Simulation summary

low-density a-InGaZnO4 model with ρ = 4.75 g·cm⁻³, Ga atom (neighbours O at 1.80, 1.89 and 1.99 Å; H at 1.59 Å; nearest metal Zn at 3.20 Å; 1.59 Å from the defect) at an O vacancy holding one H (charge -1; as H on metal; the missing O was bonded to 2 In, 1 Ga and 1 Zn; nearest metals Ga at 1.7 Å, Zn at 2.6 Å, In at 2.6 Å, In at 3.0 Å and Zn at 3.4 Å) by HSE06 on r2SCAN geometries (remark: such values missed their lab check; a learned potential made the glass; it may ionize in a larger cell; metals trap two of the electrons, and in HSE06 such forms are almost never as stable as charge +1; includes a lasting rearrangement of the glass) => ⁷¹Ga quadrupolar coupling constant C_Q 24.0 MHz, asymmetry ηQ of the quadrupole coupling tensor 0.69